formula & system & theory & remark & result \\
\hline
bare Mo(110) surface & reaction MoCl5 → MoCl4* + Cl* at a full inhibitor layer of p-toluidine (bound by toluidine → C7H8N* + ½ H2; 2.0 per nm²), supercell area of 1.54 nm² & r2SCAN+rVV10 & not checked against measurements; the inhibitors move aside, over an unknown barrier & reaction energy (from the separated reactants to the adsorbed products) -2.93 eV \\
reaction Ru(tmm)* + O* → Ru(CH2C(CH)CH2)* + OH* on Ru(10-11) & tmm: trimethylenemethane & optB88-vdW//rev-vdW-DF2 & this method puts whole depositions too far uphill & reaction energy (each species adsorbed separately) 0.39 eV \\